DFT results

Compound	Symmetry	Functional	Result
Zr<sub>3</sub>Rh<sub>4</sub>Si<sub>4</sub>	Immm	DFT (r2SCAN)	mean Bader effective charge Q<sub>B</sub> of Zr 1.66 e; mean Bader effective charge Q<sub>B</sub> of Rh -1.08 e; mean Bader effective charge Q<sub>B</sub> of Si -0.16 e
Y<sub>3</sub>Zr<sub>2</sub>NbN<sub>6</sub>	C2/m	DFT (r2SCAN)	mean Bader effective charge Q<sub>B</sub> of Y 1.82 e; mean Bader effective charge Q<sub>B</sub> of Zr 2.13 e; mean Bader effective charge Q<sub>B</sub> of Nb 1.84 e; mean Bader effective charge Q<sub>B</sub> of N -1.93 e
KCeAuSe<sub>3</sub>	Cmcm	r²SCAN+rVV10	mean Bader effective charge Q<sub>B</sub> of K 0.82 e; mean Bader effective charge Q<sub>B</sub> of Ce 1.83 e; mean Bader effective charge Q<sub>B</sub> of Au -0.18 e; mean Bader effective charge Q<sub>B</sub> of Se -0.82 e
Zr<sub>2</sub>Nb<sub>4</sub>Au<sub>3</sub>C<sub>3</sub>	C2/c	DFT (r2SCAN)	mean Bader effective charge Q<sub>B</sub> of Zr 1.80 e; mean Bader effective charge Q<sub>B</sub> of Nb 1.45 e; mean Bader effective charge Q<sub>B</sub> of Au -1.17 e; mean Bader effective charge Q<sub>B</sub> of C -1.97 e
Y5Rh4Ge10	P4/mbm	DFT (r2SCAN)	mean Bader effective charge Q<sub>B</sub> of Y 1.71 e; mean Bader effective charge Q<sub>B</sub> of Rh -1.02 e; mean Bader effective charge Q<sub>B</sub> of Ge -0.44 e
Ti<sub>3</sub>NbSn<sub>2</sub>C<sub>2</sub>	P3m1	DFT (r2SCAN)	mean Bader effective charge Q<sub>B</sub> of Ti 1.50 e; mean Bader effective charge Q<sub>B</sub> of Nb 1.23 e; mean Bader effective charge Q<sub>B</sub> of Sn -0.82 e; mean Bader effective charge Q<sub>B</sub> of C -2.04 e
MnCoAl<sub>5</sub>	P4/mmm	DFT (r2SCAN)	mean Bader effective charge Q<sub>B</sub> of Mn -0.05 e; mean Bader effective charge Q<sub>B</sub> of Co -4.03 e; mean Bader effective charge Q<sub>B</sub> of Al 0.82 e
YNi<sub>2</sub>Al<sub>3</sub>	P6/mmm	DFT (r2SCAN)	mean Bader effective charge Q<sub>B</sub> of Y 1.66 e; mean Bader effective charge Q<sub>B</sub> of Ni -2.33 e; mean Bader effective charge Q<sub>B</sub> of Al 1.00 e
Sm<sub>2</sub>Co<sub>7</sub>B<sub>3</sub>	P6/mmm	DFT (r2SCAN)	mean Bader effective charge Q<sub>B</sub> of Sm 1.44 e; mean Bader effective charge Q<sub>B</sub> of Co -0.20 e; mean Bader effective charge Q<sub>B</sub> of B -0.50 e
Ni<sub>14</sub>PtSn	Amm2	DFT (r2SCAN)	mean Bader effective charge Q<sub>B</sub> of Ni 0.01 e; mean Bader effective charge Q<sub>B</sub> of Pt -0.85 e; mean Bader effective charge Q<sub>B</sub> of Sn 0.73 e
ordered La<sub>3</sub>BiTe<sub>1.5</sub>Se<sub>0.5</sub>	C2/m	r²SCAN+rVV10	mean Bader effective charge Q<sub>B</sub> of La 1.52 e; mean Bader effective charge Q<sub>B</sub> of Bi -1.63 e; mean Bader effective charge Q<sub>B</sub> of Te -1.42 e; mean Bader effective charge Q<sub>B</sub> of Se -1.59 e
TaClF<sub>8</sub>	Pcca	r²SCAN+rVV10	mean Bader effective charge Q<sub>B</sub> of Ta 3.28 e; mean Bader effective charge Q<sub>B</sub> of Cl 1.49 e; mean Bader effective charge Q<sub>B</sub> of F -0.60 e